NbPtSe5 (Cmcm) by hybrid DFT (HSE06) => theoretical band gap E_g 0.0 eV
Pr2OCl3 (C2/m) by hybrid DFT (HSE06) (remark: 4f levels left out) => theoretical band gap E_g 1.7 eV
Na2LaScTe4 (P2/m) by hybrid DFT (HSE06) => theoretical band gap E_g 1.7 eV
Ca3Mg5Si8O24 (P1) by hybrid DFT (HSE06) => theoretical band gap E_g 6.8 eV
La2Te5O13 (P-1) by r²SCAN+rVV10 => theoretical band gap E_g 3.6 eV
CsAgHfS3 (P21/m) by r²SCAN+rVV10 => theoretical band gap E_g 1.2 eV
YNbNi2Sn2 (Pmn21) by hybrid DFT (HSE06) => theoretical band gap E_g 0.5 eV
CrNb2Se2S4 (Pm) by r²SCAN+rVV10 => theoretical band gap E_g 0.0 eV
Cu2ZnMnTe4 (I-42m) by hybrid DFT (HSE06) => theoretical band gap E_g 0.0 eV
HoZn3P3 (P63/mmc) by DFT (r2SCAN) (remark: 4f levels left out) => theoretical band gap E_g 0.5 eV
Ag2IrF6 (C2/m) by hybrid DFT (HSE06) => theoretical band gap E_g 1.7 eV
Tl2Ca2PuO6 (C2/m) by DFT (r2SCAN) => theoretical band gap E_g 0.7 eV